Calculated properties

[Ru(HCO₃)(OH)(H₂O)₄]⁺(aq), octahedral, doublet, ligand bound by 1 O, protonated at O; ligand, in any protonation state: carbonate by ωB97M-V/SMD//B3LYP-D4 with no outer waters → Ru–O(ligand) Wiberg bond index 0.44, ruthenium–hydroxo Wiberg bond order (WBO) 0.77, smallest Ru–O(water) Wiberg bond index (WBI) 0.27, greatest Ru–Ow Wiberg index among the water ligands 0.34